According to DFT-PBEsol, MgAl₂O₄ (Cmcm) (+1% uniaxial deformation along [001], cell otherwise fixed) has an energy relative to the unstrained cell of 1.048 meV/atom and a uniaxial stress, positive in tension of 3.864 GPa.
According to DFT-PBEsol, SrZn₂As₂ (I4/mmm) has a computed band gap of 0.00 eV.
At the r2SCAN+SOC level, Gd₂Ni₂GeSi (P6̄m2) shows a net magnetic moment of 2.51 μB/atom.
At the DFT (r2SCAN) level, zinc-blende MgTe (+2.4% [001] uniaxial strain) shows a lowest optical phonon at the zone centre (negative if imaginary) of 235.4 cm⁻¹, a mean lattice thermal conductivity at 300 K of 19.81 W/(m K), a lattice thermal conductivity across the c axis at 300 K of 19.45 W/(m K), a lattice thermal conductivity along the c axis at 300 K of 20.52 W/(m K) and a mean lattice thermal conductivity at 300 K with a single isotope of each element of 21.09 W/(m K).
According to r2SCAN+D3(BJ), Zr₄Ti₄Si₃Ge (I4mm) has a formation energy of -0.85 eV/atom.
According to DFT (r2SCAN), GePtO₄ (I4₁md) has a formation energy of -1.22 eV/atom.
At the WC level, CuGa₂AsS₂ (I4̄m2) shows a volume of 20.1 Å³/atom.
At the PET-OMAD-S (machine-learned potential) level, Ti3CN2 (I4/mmm) shows a formation energy of -1.66 eV/atom.
At the PET-OMAD-S (machine-learned potential) level, Sr₂Ca₂Mg₂P₂BiSb (Cm) shows a lowest optical phonon at the zone centre (negative if imaginary) of 46.07 cm⁻¹.
At the DFT-PBEsol level, LuSi₂TaO₈ (I4̄) shows a formation energy of -3.00 eV/atom.
According to r2SCAN+D3(BJ)-ATM, MgBi₄O₈ (P1̄) has a formation energy of -1.41 eV/atom.
According to PET-MAD-S 1.6 (machine-learned potential), TiNbRu₆ (P4/mmm) has a formation energy of -0.18 eV/atom.
At the hybrid DFT (HSE06) level, TaPt (Pmma) shows a bulk modulus of 268 GPa.
According to DFT (r2SCAN), InB₃N₄ (Cm) (-1% (001) biaxial strain) has a longest distance from N to its first shell of neighbours of 1.596 Å and a strain normal to the (001) plane of 0.794 %.
At the WC level, LaNb₂Al₄ (I4/mmm) shows a volume of 19.0 Å³/atom.
According to DFT-PBEsol, CoIn₂SnBi (P3m1) has a formation energy of 0.14 eV/atom.